With ωB97X-D3(BJ), we obtain for the transition state for gas-phase ligand exchange between TaH2(CH3O)3 and AlH3 to give TaH3(CH3O)2 and AlH2(CH3O) (singlet PES) a length of the forming Al–O bond of 2.37 Å and a Mayer bond order between the bond-forming Al and O atoms of 0.19. With transition-state theory with Eckart tunneling on PW6B95-D3(BJ)//ωB97X-D3(BJ), we obtain for the gas-phase ligand exchange TaF5 + GeH4 → TaHF4 + GeH3F (remark: not checked against measurements) a log₁₀[k∞(100 °C)/(cm³ molec⁻¹ s⁻¹)] of -26.0, a log₁₀[k∞(200 °C)/(cm³ molec⁻¹ s⁻¹)] of -23.2, a log₁₀[k∞(300 °C)/(cm³ molec⁻¹ s⁻¹)] of -21.3 and a log₁₀[k∞(400 °C)/(cm³ molec⁻¹ s⁻¹)] of -20.0. With HSE, we obtain for Tc on Al's site in α-Al2O3 [R-3c] (charge +1, spin 3/2, about C3 symmetry, nucleus: Tc with 6 O at 1.96 to 2.00 Å, part of the defect and with the most spin) a Voronoi spin population of the atom of 2.383 electrons, a local s-channel spin population (PAW-sphere projection) of 0.010 electrons, a net p-electron spin within the atom's projector augmented-wave sphere of 0.011 electrons, a d contribution to the site's PAW-sphere spin magnetisation of 2.284 electrons and a f-orbital spin population in the atom's PAW sphere of 0.002 electrons. With LAK on r2SCAN geometries, we obtain for an O atom (bonded to 1 Ga and 2 Zn; 3.02 Å from the defect) at interstitial H (charge -1; as a hydroxyl; nearest metals Zn at 2.6 Å, Zn at 2.7 Å, Zn at 2.9 Å, Ga at 3.0 Å and In at 3.2 Å) in amorphous 1:3:6 indium-gallium-zinc oxide (remark: such values missed their lab check; a learned potential made the glass; it may ionize in a larger cell; metals trap two of the electrons, and in HSE06 such forms are almost never as stable as charge +1) a ¹⁷O quadrupolar coupling constant C_Q of 4.70 MHz. Calculations on the gas-phase protolysis TaH3Cp2 + HCOOH → TaH2(HCOO)Cp2 + H2 with PW6B95-D3(BJ)//ωB97X-D3(BJ) (remark: the same calculation in ωB97M-V missed its lab check on activation energies) yield an enthalpy barrier at 298 K with respect to the free reactants on the singlet potential energy surface of 77.7 kJ mol⁻¹. Calculations on an O atom (bonded to 3 In; 3.80 Å from the defect) at interstitial H (charge +1; as a hydroxyl; nearest metals Ga at 2.4 Å, In at 2.6 Å, In at 2.7 Å, In at 2.9 Å and Ga at 3.1 Å) in amorphous In-Ga-O with In:Ga = 1:2 with r²SCAN (remark: such values missed their lab check; a learned potential made the glass) yield a ¹⁷O quadrupolar coupling constant C_Q of 5.28 MHz and a η (EFG) of 0.29. With HSE06 ΔSCF on r2SCAN+rVV10 geometries, we obtain for a Cl atom (bonded to Al) of intact adsorbed AlCl3 on bare monoclinic-phase HfO2 (-111) substrate (θ = 0.76 nm⁻²) (remark: its lab check passed, but had no case like this) a Cl 2p3/2 BE (vs. E_vac of the adsorbate-free surface, one-point calibration to experiment) of 204.19 eV. With PBE0-D3(BJ)/SMD//B3LYP-D4, we obtain for the cleavage of the Si–N bond in the silicon nitride model cluster Si(NH2)2(OH)-NH2 by aqueous HF2⁻ in the presence of NH4⁺ (3 extra explicit H2O, [preassociated etchant] = 1 M, associative mechanism) (remark: this method missed its lab check; the change with temperature is unreliable; ωB97M-V's Si-N barriers are far below those from measured etch rates) a decadic logarithm of the Eyring–Polanyi rate per bond in s⁻¹ at 80 °C with the pre-formed etchant complex at 1 mol dm⁻³ of 8.8. Calculations on the band of the symmetric N-C stretch of CH3 bonded to N (one mode per cell) at the reacting site after the step O-Hf(C5H5)(NMe2)2* → O-HfH(C5H5)(NMe2)* + MeN=CH2 (earlier: HfCp(NMe2)3 binds at O-H and loses NMe2 as HNMe2) on hydroxylated α-cristobalite SiO2(101) (single silanols, 4.9 OH/nm²) (cell area 1.6 nm²) with GGA-PBEsol (remark: not checked against measurements; the product may have lower forms; rough, from few k-points) yield an IR intensity per cell summed over both in-plane directions of 99 km/mol. Calculations on P on B's site in BN [F-43m] (charge +1, 1 unpaired electron) with HSE06 (partly with r2SCAN force constants) + T-matrix (remark: not checked against measurements; the defect's scattering is probably a little low; a charged defect's resonance can depend on the cell's size; leaves out scattering by the defect's spin or reorientation) yield a lowest phonon scattering resonance frequency (sharp or broad) from phase-shift analysis of 13 THz. Calculations on interstitial K in rhombohedral Bi2Te3 [R-3m] with DD-RSH-CAM + a hydrogenic model with r2SCAN's band mass (remark: a lower state may be missing; spin-orbit coupling matters here, and is left out; this method missed its lab check) yield a (0/+) defect level above the top of the valence band of 0.70 eV and a (0/+) defect level below the bottom of the conduction band of 0.00 eV. Calculations on gaseous InMe3(NHMe2) (name: (dimethylamine)trimethylindium) with binary-encounter-Bethe (BEB) theory on G0W0 levels//ωB97X-D3(BJ) (remark: not checked against measurements) yield a total cross section for ionization by electron impact at 10 eV of 0.527 Å², a total cross section for ionization by electron impact at 12 eV of 1.47 Å², a total cross section for ionization by electron impact at 15 eV of 3.94 Å², a total cross section for ionization by electron impact at 20 eV of 9.10 Å², a total cross section for ionization by electron impact at 30 eV of 16.6 Å² and a total cross section for ionization by electron impact at 50 eV of 22.7 Å².